r²SCAN on r²SCAN+rVV10 geometries gives a surface Mo atom (bonded to 10 Mo, and to Cl of the adsorbate; level with the adsorbate-free surface's top heavy atom; one of 5 alike) beside the adsorbed product of the step MoO2Cl* → MoO2* + Cl* (earlier: MoO2Cl2 dissociates at its bond to Cl) on bare Mo(110) (coverage 0.89 per nm²) (remark: the product may have lower forms) a Mo Bader charge (ground state) of 0.13 e, an atoms-in-molecules (AIM) charge on Mo with the core vacancy present and its charge counted of -0.30 e and an initial-state Mo 3d5/2 CLS range over like atoms (max − min) of 0.11 eV.